Within TM, Al2Ru3Ir5Ta6 in I4mm, no. 107 (remark: doubtful: the cell and its end members may not have kept one structure) is found to have a mixing energy relative to Ta3Ru4Al and Ta3Ir4Al in the P4/mmm structure of 36.15 meV/atom. Sn3PtIr2La3 in P-62m, no. 189 was studied in PET-OMAD-S (machine-learned potential), where its volume per atom equals 23 A^3/atom. Within r2SCAN, Bi3Ba in C2/m, no. 12 is found to have a density of states N(E) averaged over approximately EF ± 0.4 eV of 0.268 states/eV per atom. Within r2SCAN, In7TiAs5Sb3 in Cm, no. 8 (middle dopant–dopant configuration) is found to have an a-axis lattice constant of 12.45 Å, a b-axis length of 8.830 Å, a c-axis lattice parameter of 18.79 Å and a d_min(Ti–Ti) of 4.754 Å. Y3Ca3P3TeS2 in Cm, no. 8 was studied in PBEsol (remark: doubtful), where its ε(0) equals 21. Ga2GeBi in I-42d, no. 122 was studied in r2SCAN-L, where its density of states N(E) averaged over approximately EF ± 0.2 eV equals 0.511 states/eV per atom. Within r2SCAN, the (1 0 1) surface of RhW in P4/mmm, no. 123 (t_film = 11.2 Å) is found to have an avg. NN distance rNN of 2.665 Å, a vertical distance between the film's topmost and bottommost nuclei of 8.879 Å and a separation of the closest pair of atoms of 2.638 Å. Ba3CaTe2Se2 in Cmmm was studied in PET-MAD-S 1.6 (machine-learned potential), where its Hill-averaged shear modulus GH equals 22.15 GPa, its E_Hill equals 55.09 GPa, its highest Γ-point phonon frequency of the simulation cell equals 191.1 cm-1, its mixing energy relative to Ba3CaSe4 and Ba3CaTe4 in the Cmmm structure equals 47.59 meV/atom, its isotropic Poisson ratio (VRH) equals 0.244 and its longitudinal wave velocity of the polycrystalline aggregate equals 3.696 km s⁻¹. In substituting for Zn (9-fold site) in Pt2Zn3Ge2 in P63/mmc (1 in 18) was studied in OFR2, where its density of states N(E) averaged over approximately EF ± 0.4 eV equals 0.286 states/eV per atom. Within HSE06, a neutral vacant Pt site (VPt) (site 3 of 4) in GaPt9Hf2 in P4/mmm, no. 123 (24-atom supercell, elemental reference states) (remark: doubtful: it includes the strain energy of another functional's geometry) is found to have an E_f of 2.5 eV. PbSnBeMgP4 in I-4, no. 82 was studied in mBEEF, where its formation energy from the elements equals -0.2 eV/atom. Within HSE06, the (11-20) surface of BaLiP in P6_3/mmc, no. 194 (t_film = 11.2 Å) is found to have an avg. NN distance rNN of 2.711 Å, a vertical distance between the film's topmost and bottommost nuclei of 9.128 Å and a separation of the closest pair of atoms of 2.339 Å. Within PBEsol, the (1 0 0) surface of CuMoTi in P4/nmm, no. 129 (t_film = 6.2 Å) is found to have a specific surface energy of 2.9 J/m^2. Within HSE06, substitutional Pb on the Sb site (PbSb) (site 4 of 6) in a sheet of Sb2SSeTe (1 out of 18) is found to have a calculated HOMO-LUMO gap of 0.000 eV. The (0 1 0) surface of MoTa2HfC4 in C2/m, no. 12 (t_film = 4.7 Å) was studied in HSE06, where its electron work function equals 4.0 eV. SnY2S in I4_1/amd, no. 141 was studied in PBEsol, where its single-crystal elastic constant C33 equals 193.0 GPa, its single-crystal elastic constant C44 equals 21.55 GPa, its highest Γ-point phonon frequency of the simulation cell equals 267.6 cm-1, its isotropic Poisson ratio (VRH) equals 0.272, its longitudinal wave velocity of the polycrystalline aggregate equals 4.761 km s⁻¹ and its isotropic aggregate VS equals 2.665 km s⁻¹. Substitutional Te on the S site (TeS) (site 2 of 3) in Nb2PdS6 in C2/m, no. 12 (1 out of 18) was studied in rVV10, where its density of states N(E) averaged over approximately EF ± 0.4 eV equals 0.196 states/eV per atom. Substitutional Be on the Si site (BeSi) (site 2 of 2) in coesite (SiO2) in C2/c, no. 15 (1 out of 8) was studied in HSE06, where its calculated largest Eg near the Fermi energy equals 5.234 eV, its calculated HOMO-LUMO gap equals 2.099 eV, its total spin moment per cell equals 2 μB and its largest atomic spin magnetic moment equals 0.463 μB. As measured, undoped SiO2 (amorphous, fused silica) has a band gap of 9.0 eV (298 K). The (1 1 0) surface of ZnIr2Zr in Fm-3m, no. 225 (t_film = 8.9 Å) was studied in PBEsol, where its specific surface energy equals 2.1 J/m^2. Ru6Pt in R-3m was studied in HSE06 (remark: doubtful: it includes the strain energy of another functional's geometry), where its formation energy from the elements equals 0.1 eV/atom. The (1 0 0) surface of SnAgBaNaSe4 in I-4, no. 82 (t_film = 7.4 Å) was studied in PBEsol+D3(BJ)+SOC, where its specific surface energy equals 0.5 J/m^2. A sheet of Hf3S3Se2Te was studied in PBEsol, where its calculated largest Eg near the Fermi energy equals 0.354 eV and its calculated HOMO-LUMO gap equals 0.354 eV. CdZn4S2Te3 in R3m was studied in PET-OMAD-S (machine-learned potential), where its single-crystal elastic constant C44 equals 18.78 GPa, its isotropic Poisson ratio (VRH) equals 0.319, its longitudinal wave velocity of the polycrystalline aggregate equals 3.963 km s⁻¹, its isotropic aggregate VS equals 2.045 km s⁻¹ and its Debye temperature from elastic constants equals 231.6 K. Within PBEsol, substitutional Cu on the Pd site (CuPd) (13-fold site) in Pd3B in Pnma, no. 62 (1 out of 24) is found to have an energy of substitution of 0.4 eV.